1. W(110) (bare) against a-Si3N4 terminated by NH2 at 4.3 per nm² and NH at 4.3 per nm², initial uptake of Mo(CO)6 after the inhibitor 1-hexyne (100 Pa; a full layer wherever it stays), precursor at 10 Pa: transition-state theory on rev-vdW-DF2//r2SCAN+rVV10 (no better than guessing on published processes) (remark: this method missed its lab check on sticking probabilities; first steps on ideal surfaces, not a film's selectivity; one patch of a glass that a learned potential made; the slab has a lower form; this approach missed its lab check on selectivity; uptake on W(110) is rough) log10 of the relative uptake rate on W(110) versus Si3N4 at 150 °C -46.8, log10 of the relative uptake rate on W(110) versus Si3N4 at 250 °C -38.3, log10 of the relative uptake rate on W(110) versus Si3N4 at 350 °C -32.5